formula, symmetry, system, theory, remark, result
Al6P3As2Sb, "Cm, monoclinic", "neutral Va_Al (site 1 of 6), 36-atom supercell", r²SCAN, -, average outward displacement of the defect's nearest neighbors -0.477 Å; displacement d_max of the most displaced host atom 2.018 Å
KSnFI2, "P21/m, monoclinic", -, r2SCAN+rVV10, -, computed VBM–CBM gap 2.91 eV
Cs2MnBr6, -, "slab model of the (111) surface, thickness: approx. 12 Å, indexing: ordered cell, substitution: Rb for outermost Cs", GGA-PBEsol, -, largest local spin magnetic moment μ_spin 2.957 μB
V9Ir, "C2/m, monoclinic", -, r²SCAN, -, a-axis lattice constant 12.60 Å; b-axis length 4.245 Å; c-axis length 5.157 Å; crystal density 8.170 g cm⁻³; mean nearest-neighbor separation 2.527 Å; lattice parameter β (conventional cell) 106.4 °
AgInP2Se6, "P-31c, trigonal", "two-dimensional structure, number of layers: 1", LDA, -, electron affinity χ 4.75 eV
HfGe4SiN8, R3m, "P substituting for N (next to 1 Si), 1 in 32", vdW-DF2, doubtful: it includes the strain energy of another functional's geometry, substitution energy E_sub 2.74 eV
Ta3Nb2C2N3, "P3m1, trigonal", "Ru_Ta (site 1 of 3), substituted fraction x = 1/12", HSE06, -, substitution energy E_sub 0.98 eV
LaZrNi8B2, "P6/mmm, hexagonal", "neutral Zr_Ni (6-fold site), 36 atoms per supercell, pure elements as reference", r²SCAN, -, E_f 0.19 eV
InSbSe3, -, two-dimensional structure, r²SCAN, doubtful, IP 5.50 eV
Ca2Pt3CuAs4, "C222, orthorhombic", -, GGA-PBEsol, -, density of states N(E) averaged over approximately E_F ± 0.4 eV 0.344 states/eV per atom
MoIr8, "I4/mmm, tetragonal", -, r2SCAN+SOC, -, density of states N(E) averaged over approximately E_F ± 0.2 eV 0.744 states/eV per atom
IrCo2Ag, "R-3m, rhombohedral", -, r²SCAN, without LO-TO splitting, maximum zone-center phonon frequency (no LO-TO splitting) 267 cm⁻¹
PdSn6Bi2, P31m, "neutral Bi interstitial, 27-atom cell, from the pure elements", optB88-vdW, doubtful: it includes the strain energy of another functional's geometry, E_f 1.97 eV
Ta4TiPt3, "Cmmm, orthorhombic", -, GGA-PBEsol, -, density of states N(E) averaged over approximately E_F ± 0.4 eV 0.785 states/eV per atom; mixing enthalpy with respect to Cmmm Ta5Pt3 and Cmmm Ti5Pt3 -0.193 meV atom⁻¹
TiCo2Ga, "Fm-3m, cubic", -, r²SCAN, -, density of states N(E) averaged over approximately E_F ± 0.4 eV 0.411 states/eV per atom; spin polarization near E_F 59.13 %; largest local spin magnetic moment μ_spin 0.812 μB
FeNb2S6, -, "neutral Fe_Nb in a sheet, 27-atom supercell", HSE06, doubtful: this k-mesh is coarse for a metal, workfunction 5.81 eV
RhSn2, I4/mcm, "(101) surface, 10.6 Å film", r²SCAN, -, surface energy σ 0.85 J m-2
Co3Sn2, "R-3m, rhombohedral", "neutral Co_Sn (6-fold site), 30-atom supercell", GGA-PBEsol, -, density of states N(E) averaged over approximately E_F ± 0.4 eV 1.297 states/eV per atom; spin polarization near E_F -43.24 %; total spin magnetic moment of the cell 12.62 μB; largest local spin magnetic moment μ_spin 1.900 μB
2H-SnS2, "P-3m1, trigonal", "two-dimensional structure, 2 ML", r2SCAN+rVV10, -, directionally averaged hole effective mass (harmonic mean) 0.439 m_0
Cs3Rb2AuBi2, "R-3m, rhombohedral", "neutral Va_Rb, 32-atom supercell", MS1, -, computed maximum bandgap in the neighbourhood of the Fermi energy 0.737 eV; computed E_LUMO − E_HOMO 0.000 eV
W2Ru3Ir3, "P-6m2, hexagonal", "neutral W_Ru, 24-atom supercell", r²SCAN, -, average outward displacement of the defect's nearest neighbors 0.012 Å; displacement d_max of the most displaced host atom 0.076 Å
RbMgCrBr6, -, "(11-20) film, about 10 Å thick, with I for the outermost Br", HSE06, -, electron affinity χ 5.10 eV
CaSn2Bi2(0001) surface, "R-3m, rhombohedral", 8.9 Å slab, r²SCAN, -, computed minimum direct band gap 0.412 eV
tetragonal YC2, "I4/mmm, tetragonal", "Lu_Y, substituted fraction x = 1/8", HSE06, -, density of states N(E) averaged over approximately E_F ± 0.4 eV 0.216 states/eV per atom